Calculated properties

[r²SCAN+rVV10] hydroxylated monoclinic HfO2(-111), with 2.3 terminal OH and 2.3 bridging OH per nm², surface O atom (bonded to Hf, and to Si of the adsorbate; accepting an H bond from O; level with the adsorbate-free surface's top heavy atom) beside the adsorbed product of the step O-H* + SiH3(NSi2H6) → O-SiH3* + disilazane, coverage 0.76 per nm² (remark: the product may have lower forms): O–Hf bond length = 2.03 Å, substrate–adsorbate bond distance d(O–Si) = 1.64 Å, r(H···A) as hydrogen-bond acceptor from O–H = 2.21 Å